{"formula": "InN", "sg": "P3m1", "xc": "DFT-r2SCAN", "net magnetization [Bohr magnetons per atom]": 0.00}
{"formula": "Cs3AsTe3", "sg": "P21/c", "xc": "r²SCAN+rVV10", "net magnetization [Bohr magnetons per atom]": 0.00}
{"formula": "Sn3Ge5Si2O20", "sg": "P2", "xc": "DFT-r2SCAN", "net magnetization [Bohr magnetons per atom]": 0.00}
{"formula": "SrAlSn", "sg": "P-6m2", "xc": "DFT-r2SCAN", "net magnetization [Bohr magnetons per atom]": 0.00}
{"formula": "AlSbTeS2", "sg": "Cmc21", "xc": "optB88-vdW", "net magnetization [Bohr magnetons per atom]": 0.00}
{"formula": "Hg6Cd", "sg": "R-3", "xc": "DFT-r2SCAN", "net magnetization [Bohr magnetons per atom]": 0.00}
{"formula": "NaBiTe2", "sg": "R-3m", "xc": "r²SCAN+rVV10", "net magnetization [Bohr magnetons per atom]": 0.00}
{"formula": "CuAl3SiAs4Te", "sg": "P1", "xc": "DFT-r2SCAN", "net magnetization [Bohr magnetons per atom]": 0.00}
{"formula": "CuGaSi2N4", "sg": "Pc", "xc": "r²SCAN+rVV10", "net magnetization [Bohr magnetons per atom]": 0.00}
{"formula": "ScAg3In2", "sg": "P63/mmc", "xc": "DFT-r2SCAN", "net magnetization [Bohr magnetons per atom]": 0.00}
{"formula": "Sc3Se4", "sg": "C2/m", "xc": "r²SCAN+rVV10", "net magnetization [Bohr magnetons per atom]": 0.00}
{"formula": "RbTlCdTe3", "sg": "Cc", "xc": "r²SCAN+rVV10", "net magnetization [Bohr magnetons per atom]": 0.00}
{"formula": "Cr3ReB8", "sg": "Pm", "xc": "DFT-r2SCAN", "net magnetization [Bohr magnetons per atom]": 0.00}
{"formula": "BeGa2O4", "sg": "I-42d", "xc": "DFT-PBEsol", "net magnetization [Bohr magnetons per atom]": 0.00}
{"formula": "ordered OsGe0.25Si0.75", "sg": "P4/mmm", "xc": "DFT-PBEsol", "net magnetization [Bohr magnetons per atom]": 0.00}
{"formula": "NaMo3Tc3Te3Se5", "sg": "R3", "xc": "r²SCAN+rVV10", "net magnetization [Bohr magnetons per atom]": 0.00}
{"formula": "Cu3Se4", "sg": "Amm2", "xc": "DFT-r2SCAN", "net magnetization [Bohr magnetons per atom]": 0.00}
{"formula": "AgZnIn4", "sg": "P4/nbm", "xc": "DFT-r2SCAN", "net magnetization [Bohr magnetons per atom]": 0.00}
{"formula": "ScAsTe3", "sg": "Pnma", "xc": "r²SCAN+rVV10", "net magnetization [Bohr magnetons per atom]": 0.00}
{"formula": "MoBS", "sg": "P-3m1", "xc": "DFT-r2SCAN", "net magnetization [Bohr magnetons per atom]": 0.00}
{"formula": "BaBeGe", "sg": "P63/mmc", "xc": "DFT-PBEsol", "net magnetization [Bohr magnetons per atom]": 0.00}
{"formula": "Ba2BiGaO6", "sg": "Fm-3m", "xc": "DFT-r2SCAN", "net magnetization [Bohr magnetons per atom]": 0.00}
{"formula": "SiTe2", "sg": "R-3m", "xc": "r²SCAN+D4", "net magnetization [Bohr magnetons per atom]": 0.00}
{"formula": "SrSbO2I", "sg": "Cmcm", "xc": "r²SCAN+rVV10", "net magnetization [Bohr magnetons per atom]": 0.00}
{"formula": "NaAg3Sc4S8", "sg": "R-3m", "xc": "DFT-r2SCAN", "net magnetization [Bohr magnetons per atom]": 0.00}
{"formula": "Cs3Au7", "sg": "P-1", "xc": "rev-vdW-DF2", "net magnetization [Bohr magnetons per atom]": 0.00}
{"formula": "MgTa2S4", "sg": "Pnnm", "xc": "DFT-HSE06", "net magnetization [Bohr magnetons per atom]": 0.00}
{"formula": "AgGeSbO5", "sg": "Pna21", "xc": "DFT-r2SCAN", "net magnetization [Bohr magnetons per atom]": 0.00}
{"formula": "Na2ZnI4", "sg": "Pnma", "xc": "r²SCAN+rVV10", "net magnetization [Bohr magnetons per atom]": 0.00}
{"formula": "TaRh2GaGe4", "sg": "P-4n2", "xc": "DFT-PBEsol", "net magnetization [Bohr magnetons per atom]": 0.00}
{"formula": "TiGe7O16", "sg": "Fmmm", "xc": "DFT-HSE06", "net magnetization [Bohr magnetons per atom]": 0.00}
{"formula": "Pt7Al3O6", "sg": "P3m1", "xc": "DFT-r2SCAN", "net magnetization [Bohr magnetons per atom]": 0.00}